First-principles data

When the reaction H* + H* → H2(g) (recombinative desorption) at two bonded surface atoms (B-H and N-H) on otherwise clean GaN(10-10) (1.32 nm² cell) is calculated with rev-vdW-DF2//r2SCAN+rVV10 (remark: r2SCAN+rVV10 missed its lab check on barriers), the energy barrier is 1.98 eV and the activation energy of the reverse reaction starting from the adsorbed products is 1.39 eV.

When a calcium–boron defect pair (Ca$_{\mathrm{Ga}}$–B$_{\mathrm{Ga}}$) in wurtzite GaN (space group #186) (charge 0, Cs symmetry, local vibrational mode: the 3rd highest of 9, mostly of atoms other than the defect's B) is calculated with r²SCAN, the harmonic wavenumber ν̃ is 838 cm-1 and the harmonic vibrational frequency with the defect's ¹¹B replaced by ¹⁰B is 840 cm-1.

When W in place of Ti at the (131) twin boundary in C54-phase TiSi$_2$ (1.37 solute atoms nm⁻², cell setting with a shortest and c longest) is calculated with PBEsol + Landauer transport (remark: the same calculation in r2SCAN missed its lab check on pure metals' clean boundaries; the solute hardly binds there; the solute's site lies off the boundary plane; may not be converged), the added area-specific resistance vs. the undoped boundary is 0.26 fΩ m², the Sharvin-corrected specific resistance is 2.18 fΩ m², the average probability of electron reflection is 57.6 % and the Landauer conductance per unit cross-sectional area is 0.2644 ×10¹⁵ S/m².

We ran ωB97M-V//ωB97X-D3(BJ) on the post-reaction complex of the gas-phase protolysis WH(O)2Cl + H2 → WH2(O)2 + HCl (spin singlet) (remark: not checked against measurements) and found that its H$_{rel}$ (298 K, separated reactants as zero) is 110.1 kJ mol⁻¹.

We ran DD-r2SCAN on interstitial W in α-Al2O3 (space group R-3c) (net spin 1 μB at charge +3 and 2 μB at charge +2, in a metastable form at charge +3) (remark: one charge is never the lowest (negative U); the same atoms are lower as another defect) and found that its transition level ε(2+/3+) measured from the VBM is 4.10 eV and its transition level ε(2+/3+) measured down from the CBM is 6.04 eV.

We ran rev-vdW-DF2//r2SCAN+rVV10 on the reaction Co(CH3)2* → Co vacancy + Co(CH3)2(g) at a top Co atom (originally bonded to 5 F) on (110) CoF$_2$ (surface area of 1.25 nm² per cell) (remark: not checked against measurements; its electronic state is in doubt) and found that its desorption energy of the etching product is 1.85 eV.

We ran r²SCAN on an O atom (bonded to 4 In; 3.96 Å from the defect) at interstitial H (charge +1; as a hydroxyl; nearest metals Zn at 2.4 Å, Zn at 2.5 Å, In at 2.6 Å, Zn at 2.6 Å and Zn at 3.0 Å) in amorphous In-Zn-O with In:Zn = 2:1 (remark: not checked against measurements; a learned potential made the glass; without the cell's charged background, about 0.2 eV higher per unit of positive charge; with the core hole its sign may differ) and found that its initial-state O 1s core-level shift (CLS) from the mean O binding energy in the defect-free film is 0.21 eV and its initial-state chemical shift of the O 1s XPS binding energy from the same atom's defect-free value is -0.01 eV.

We ran HISS on a magnesium–carbon defect pair (Mg$_{\mathrm{Si}}$–C$_{\mathrm{Si}}$) in 4H-CSi (h and k Si sites, moment 2 μB for q = 0 and 1 μB for q = -1, metastable structure for q = -1) (remark: the spin is unsure; this method missed its lab check) and found that its transition level ε(1−/0) measured from the VBM is 0.98 eV and its transition level ε(1−/0) measured down from the CBM is 2.70 eV.

When one impact of a neutral 25 eV Ar atom on clean amorphous InGaZnO$_4$ surface (normal incidence, aimed at a point 0.1 Å from the middle of the widest gap between the top atoms, trajectory passing 1.13 Å from O 1.8 Å below the top and 1.83 Å from Zn 2.4 Å below the top, slab at 0 K, depth measured down from the host's highest atom, negative above it) is calculated with r2SCAN molecular dynamics (remark: one trajectory, not a mean; a learned potential made the glass), the depth coordinate of the projectile at time 43.9 fs is 2.28 Å, the depth coordinate of the projectile at time 53 fs is 2.63 Å, the depth coordinate of the projectile at time 74.9 fs is 3.08 Å, the depth coordinate of the projectile at time 110.2 fs is 2.72 Å, the depth coordinate of the projectile at time 193.8 fs is 1.19 Å and the depth coordinate of the projectile at time 298 fs is -0.88 Å.

We ran PBEsol + Kubo-Greenwood on random substitution of ruthenium by molybdenum in Ru (space group #194) (concentration of 3.1 per 100 host sites, no thermal vibrations, isotropic average) and found that its residual (zero-temperature) resistivity is 3.5 uOhm cm and its specific residual resistivity of the defects ρ$_0$/c is 1.1 μΩ cm per % of sites.

We ran r2SCAN on r2SCAN+rVV10 geometries on one H2O molecule in amorphous ZnSnO3 (at one cell's lowest site, centred 2.42 Å from the nearest atom of the undisturbed glass, closest contact H to O 1.71 Å) (remark: not checked against measurements; a learned potential made the glass; for the intact gas, which may also react with the glass; the energy may include a settling of the glass; a lower site may be missing) and found that its dissolution energy (referenced to the free gas, negative if favorable) is -0.28 eV.

When an O atom (bonded to 4 Zn; 3.53 Å from the defect) at interstitial H (charge -1; as H on metal; nearest metals Zn at 1.7 Å, Zn at 1.8 Å, Zn at 1.9 Å, Zn at 2.6 Å and Zn at 3.3 Å) in amorphous Ga-Zn-O with Ga:Zn = 1:2 is calculated with LAK on r2SCAN geometries (remark: such values missed their lab check; a learned potential made the glass; usually not the lowest form at this charge), the electric quadrupole coupling constant C_Q of the O-17 nucleus is -2.57 MHz.

When an ordered monolayer of the thiol C11H24OS (R-SH → RS* + ½ H2, R = 11-hydroxyundecyl) on bare Ag(111) (3.97 molecules per nm², 2 per cell) is calculated with rev-vdW-DF2 (remark: this kind of calculation missed its lab check; without the metal adatoms that real thiolates bind), the monolayer thickness d between the uppermost atoms of the uncoated substrate and of the molecules, neglecting H is 12.0 Å.

We ran ωB97X-D3(BJ) on the activated complex in the gas-phase protolytic reaction between MoOF$_4$ and H$_2$O$_2$ that yields MoO(OOH)F$_3$ and HF (along the singlet reaction coordinate) and found that its forming H–F bond length is 1.18 Å and its Mayer bond order (MBO) of the H–F bond being formed is 0.45.

We ran optB88-vdW//rev-vdW-DF2 on the reaction Co(tmeda)Cl2(g) + 3 SiH3CH3(g) → CoSi2(s) + tmeda(g) + SiCl2(g) + 3/2 C2H2(g) + 15/2 H2(g) (tmeda: tetramethylethylenediamine) (remark: this method missed its lab check, putting depositions too far uphill) and found that its reaction energy (electronic) is 5.08 eV, its reaction free energy ΔG(T = 200 °C, p$_i$ = 1 bar for each gas) is 0.22 eV, its reaction free energy ΔG(T = 300 °C, p$_i$ = 1 bar for each gas) is -0.60 eV and its reaction free energy ΔG(T = 400 °C, p$_i$ = 1 bar for each gas) is -1.44 eV.

We ran LAK on r2SCAN geometries on an In atom (bonded to 5 O; 3.73 Å from the defect) at an O vacancy holding one H (charge -1; as H on metal; the missing O was bonded to 2 In, 1 Ga and 1 Zn; nearest metals Zn at 1.8 Å, Ga at 2.0 Å, In at 2.2 Å, In at 2.6 Å and In at 3.3 Å) in amorphous In-Ga-Zn oxide (In:Ga:Zn = 3:2:1) (remark: such values missed their lab check, which had only other elements; a learned potential made the glass; it may ionize in a larger cell; metals trap two of the electrons, and in HSE06 such forms are almost never as stable as charge +1; includes a lasting rearrangement of the glass; the sign means little, as η is near 1) and found that its ¹¹⁵In quadrupolar coupling constant C_Q is 239 MHz.

We ran HSE06 on r2SCAN geometries on a Zn atom (bonded to 4 O at 1.96 to 2.07 Å) in amorphous In-Zn-O with In:Zn = 1:2 (pristine, quenched model 7) (remark: such values missed their lab check; a learned potential made the glass) and found that its ⁶⁷Zn quadrupolar coupling constant C_Q is 43.1 MHz.

When the oxidative addition of SiH$_2$Cl$_2$ to Ir(hfac)(CO)$_2$ in the gas phase, giving IrH(SiHCl$_2$)(hfac)(CO)$_2$ (hfac: hexafluoroacetylacetonate) is calculated with ωB97X-D3(BJ), the change in entropy from reactants to products at 298 K and 1 bar is -160.9 J/(mol K) and the ΔZPE_rxn is 2.4 kJ mol⁻¹.

We ran r2SCAN+rVV10 on the etch step (*Ge)GeCl3 + *Ge-Cl → *Ge-*Ge + GeCl4(g), where the two that stay were already bonded before the step (GeCl4 leaving, with a neighbour's Cl; once the site has reacted with 2 HCl) on Ge(111), with one Cl on each top Ge atom (1.25 nm² cell) (remark: this method missed its lab check on desorption; includes the strain of a crowded layer) and found that its net reaction energy after product desorption is 0.26 eV.

We ran HSE06 (partly with r2SCAN force constants) + T-matrix and Boltzmann transport on a substitutional iridium impurity at the silicon site in beta-N$_4$Si$_3$ (q = +1, n$_{def}$ = 1 × 10²⁰ cm⁻³, no scattering by free carriers) (remark: the same calculation in r2SCAN missed its lab check on dopants that give free carriers; the defect's scattering is probably a little low; this method makes the pure crystal's conductivity far too high) and found that its mean phonon scattering rate at 2 THz due solely to defect-induced IFC changes is 1.4 ns⁻¹, its mean phonon scattering rate at 3 THz due solely to defect-induced IFC changes is 21 ns⁻¹, its mean phonon scattering rate at 4 THz due solely to defect-induced IFC changes is 37 ns⁻¹, its mean phonon scattering rate at 6 THz due solely to defect-induced IFC changes is 140 ns⁻¹, its mean phonon scattering rate at 8 THz due solely to defect-induced IFC changes is 150 ns⁻¹ and its mean phonon scattering rate at 12 THz due solely to defect-induced IFC changes is 120 ns⁻¹.

We ran r2SCAN+rVV10 with HSE06 band edges + a hydrogenic model with r2SCAN's band mass on a substitutional yttrium impurity at the lead site in B1 PbSe (under the most favourable growth conditions for the dopant, Δμ_Y = -3.49 eV and Δμ_Pb = 0 eV relative to the elemental phases) (remark: not checked against measurements) and found that its formation energy E$_f$ of the defect with charge 0 for a Fermi level at the top of the valence band is 0.06 eV.

We ran r²SCAN on an O atom (bonded to 3 In and 1 Zn; 2.75 Å from the defect) at an O vacancy (charge +2; the missing O was bonded to 2 In and 1 Zn; nearest metals Zn at 2.3 Å, In at 2.3 Å, In at 2.5 Å, Zn at 3.0 Å and Zn at 3.1 Å) in amorphous In-Zn-O with In:Zn = 5:1 (remark: not checked against measurements; a learned potential made the glass; without the cell's charged background, about 0.2 eV higher per unit of positive charge; with the core hole its sign may differ) and found that its initial-state O 1s core-level shift (CLS) from the mean O binding energy in the defect-free film is 0.24 eV and its initial-state chemical shift of the O 1s XPS binding energy from the same atom's defect-free value is 0.34 eV.

We ran r2SCAN+rVV10//rev-vdW-DF2 on AlH(CH$_3$)$_2$* → AlH(CH$_3$)* + CH$_3$* on the Al/Rh-terminated RhAl(110) surface with 15.8 preadsorbed Al atoms/nm² (in-plane cell area 1.01 nm²) (remark: the same calculation in rev-vdW-DF2 missed its lab check on clean surfaces' barriers; the surface itself rearranges; the clean surface's value is doubtful) and found that its transition-state destabilization relative to the clean surface, both energies referenced to the gas (positive = less stable) is 1.21 eV.

We ran PBEsol on HSE06 geometries on an O vacancy (charge +2; 3.4 Å into the monoclinic HfO2 from the interface; nearest its centre are O at 0.3 Å, Hf at 2.0 Å and Hf at 2.1 Å) in a stack of amorphous SiO$_2$ with a monoclinic HfO$_2$(001) overlayer (remark: atoms' shifts narrowly missed their lab check; one small model of the interface; atoms move off their sites; the defect has rebonded away from its first site) and found that its defect-induced initial-state O 1s core-level shift for one atom 0.3 Å from the defect center is 1.37 eV, its defect-induced initial-state Hf 4f core-level shift for one atom 2.0 Å from the defect center is 0.56 eV, its initial-state contribution to the defect-induced Hf 4f binding-energy shift ΔE$_B$ of an individual atom 2.1 Å from the defect center (algebraically lower of 2 distinct shifts at that distance) is 0.48 eV, its defect-induced Hf 4f XPS binding energy shift in the initial-state approximation for the one atom of the higher-valued of 2 types located 2.1 Å from the center of the defect is 1.09 eV, its defect-induced initial-state O 1s core-level shift for one atom 2.5 Å from the defect center is 0.66 eV and its initial-state contribution to the defect-induced O 1s binding-energy shift ΔE$_B$ of an individual atom 2.6 Å from the defect center (algebraically lower of 2 distinct shifts at that distance) is 0.40 eV.

When an Al atom (bonded to 4 O at 1.75 to 1.79 Å; 3.2 Å from the defect's centre; 1.7 Å into the amorphous Al2O3 from the interface) at a Si dangling bond (backed by two Si and one O) with P in place of the Si (charge -1; spin moment 1 μB; 0.8 Å into the Si from the interface) in a stack of Si(001) with an overlayer of Al$_2$O$_3$ is calculated with r2SCAN ΔSCF on HSE06 geometries (remark: atoms' shifts narrowly missed their lab check; one small model of the interface; the mean of any spin-split line; includes a wider rearrangement of the stack; the frozen core made Al's shifts 12% off in test molecules), the Al 2p binding energy shift with respect to the same atom without the defect is -0.47 eV.

We ran DD-PBE0 on HSE06 geometries on C on Si's site next to Zr on Si's site in α-quartz SiO2 (space group P3221) (charge +1, spin 1/2, about C1 symmetry, nucleus: Si with 4 O at 1.60 to 1.68 Å, 1.68 Å from the atom with the most spin) and found that its ∫(ρ↑ − ρ↓) dV over the atom's Voronoi cell is -0.006 electrons.

We ran HSE06 on oxygen vacancy in amorphous In–Si–O (In:Si = 5:1) (first shell of O site = 4 In, mean, n = 6 sites) (remark: a learned potential made the glass; probably too shallow; leaves out levels buried in the valence band; some of its traps are shallow in r2SCAN, and may ionise in a larger cell) and found that its occupied defect Kohn–Sham eigenvalue relative to the CBM, charge 0 is -0.91 eV.

We ran PBEsol on Pt migration by the interstitial mechanism in zinc-blende InP (space group F-43m) (path: the lowest for long-range travel, charge 0) and found that its migration energy is 0.73 eV.

We ran rev-vdW-DF2 on Cu(acac)2 adsorbed on Al-terminated θ-CuAl2(001) precovered with 10.9 O per nm² (1.83 nm² cell, acac: acetylacetonate) (remark: this method missed its lab check on clean surfaces; the surface itself rearranges; the layer rearranges into a lower form than its reference; an adsorbed state may be short-lived; it may split as it lands; the layer has a lower arrangement that the search missed; the clean surface was searched harder than the layer; it binds differently on the clean surface) and found that its adsorption energy relative to that on the clean surface (positive = destabilized) is 0.51 eV.

When a substitutional bismuth impurity at the boron site in BN (space group #216) is calculated with r2SCAN with HSE06 band edges (remark: not converged with the cell's size; an unsure finite-size correction), the zero-phonon line for electron capture in charge state +2 is 3.14 eV, the d$_{FC}$ (electron capture, initial charge state +2) is 0.59 eV, the average vibrational quantum for electron capture by a centre of charge +2 is 134 meV, the lower bound on the Huang–Rhys factor S for electron capture in charge state +2 is 4.4, the classical ΔE$_b$ for nonradiative electron capture at charge +2 is 2.75 eV and the emission linewidth at 300 K for electron capture by the +2 charge state is 0.67 eV.

When a substitutional zinc impurity at the lanthanum site in hexagonal La$_2$O$_3$ (space group #164) (charge +2, spin 3/2, about C3v symmetry, nucleus: O with 5 La at 2.69 to 2.77 Å and 3 O at 2.95 to 3.08 Å, with the most spin, mean of 3 alike) is calculated with r2SCAN on HSE06 geometries (remark: a lower, rearranged state exists; the ground state is unsure; in a test radical the isotropic part was over 25% off the all-electron value), the ¹⁷O isotropic hyperfine coupling constant is -28.6 MHz and the anisotropic part b of the ¹⁷O hyperfine interaction (A∥ = a$_{iso}$ + 2b) is -37.8 MHz.

We ran ωB97X-D3(BJ) on gaseous SiF3SCH3 and found that its permanent electric dipole moment (μ) is 2.48 D.